| Formula | System | Theory | Remark | Result |
|---|---|---|---|---|
| α-cristobalite SiO2(101) surface with 4.9 single silanols/nm² | etch step (*O)3Si(NH2) + HCl(g) → (*O)3SiCl + NH3(g) (HCl replacing NH2), supercell cross-section 1.63 nm² | HSE06-D3(BJ)//r²SCAN+rVV10 | r2SCAN+rVV10 missed its lab check on barriers; a higher saddle may lie on the way; the saddle covers only a later part of the step | activation energy relative to the start of the reaction path 0.79 eV; E(TS) − E(separated reactants) -0.07 eV |
| (2×1)-reconstructed Si(100) carrying one H on every dimer atom | etch step (*Ge)2(*SiH)SiF + HF(g) → (*Ge)(*SiH)SiF2 + *GeH (HF breaking the Si-Ge back bond; Ge in place of two of the site's Si neighbours), 1.18 nm^2 surface supercell | rev-vdW-DF2//r²SCAN+rVV10 | r2SCAN+rVV10 missed its lab check on barriers | activation energy from the adsorbed state 1.42 eV; energy of the transition state relative to the isolated reactants 1.09 eV; barrier height for the reverse reaction 1.72 eV |